Computed values

At the optB88-vdW level, Al1 Mo2 Sb3 [P-4m2] shows a magnetic moment of 0.17 μB/atom. According to r2SCAN+rVV10, S3 Se3 V1 Zr2 [P3m1] has a magnetic moment of 0.11 μB/atom. At the vdW-DF2 level, CoC2N2SeS [Cm] shows a magnetic moment of 0.14 μB/atom. At the HSE12 level, Mn1 Pt1 [Pm-3m] (on the lattice of NiMn) shows a magnetic moment of 2.37 μB/atom. According to GGA-PBEsol, Fe1 Hf4 [I4/m] (at 6 GPa) has a magnetic moment of 0.04 μB/atom. At the GGA-PBEsol level, Br6 Cu2 Mo1 [R-3] shows a magnetic moment of 0.22 μB/atom. At the MS-PBEl level, VRh2Ga [Fm-3m] shows a magnetic moment of 0.48 μB/atom. According to r²SCAN, Eu1 Pt1 Si1 Sn2 [I4mm] has a magnetic moment of 1.38 μB/atom. According to GGA-PBEsol, Al3 Cu1 Fe2 [P4/mmm] has a magnetic moment of 0.01 μB/atom. At the LDA (VWN) level, Co4Al3Si [Im-3m] shows a magnetic moment of 0.13 μB/atom. At the r²SCAN level, Cl5 Cu1 Fr2 [P4/mmm] shows a magnetic moment of 0.14 μB/atom. At the GGA-PBEsol level, Li2 Mn1 Sc1 Se4 [P2/m] shows a magnetic moment of 0.50 μB/atom. At the r2SCAN+rVV10 level, layered perovskite Sr₂VO₄ shows a magnetic moment of 0.14 μB/atom. According to GGA-PBEsol, Al3 Co4 Ge1 [P4/mmm] (-3% biaxial strain in the (001) plane, other dimensions held) has a magnetic moment of 0.13 μB/atom. At the EV93 level, CoAs2O6 [P-31m] (remark: not the ground state) shows a magnetic moment of 0.33 μB/atom. According to r2SCAN-L, Al2 Fe7 [P-3m1] (+1.2% biaxial strain in the (0001) plane) has a magnetic moment of 1.79 μB/atom. At the DFT-LDA level, Heusler MnPd₂In (at 5 GPa) shows a magnetic moment of 0.99 μB/atom. At the WC level, Fe2 In3 [P-3m1] shows a magnetic moment of 0.87 μB/atom. According to B3LYP, Mn1 S1 [I-4m2] has a magnetic moment of 0.00 μB/atom. In the lab, unstrained LaFeO3 (orthorhombic perovskite, Pnma) shows a saturation moment per atom of 0.0088 μB (single crystal, in a saturating field, weak ferromagnetic moment of canted antiferromagnet, bulk). At the PBEsol+SOC level, rhombohedral LaFeO₃ (-1.2% biaxial strain in the (0001) plane) shows a magnetic moment of 0.68 μB/atom. At the revTPSS level, Al1 Fe1 Ni1 Ta1 [F-43m] (on the lattice of TaFeIrAl) shows a magnetic moment of 0.46 μB/atom. At the optB88-vdW level, Ir1 Mn1 Te1 [F-43m] shows a magnetic moment of 1.33 μB/atom. At the optB86b-vdW level, MnNi5 [Cmmm] (+3.38% shear strain between [100] and [010]) shows a magnetic moment of 1.01 μB/atom. According to LAK, Al1 Cr5 [P4/mmm] (remark: doubtful) has a magnetic moment of 0.49 μB/atom.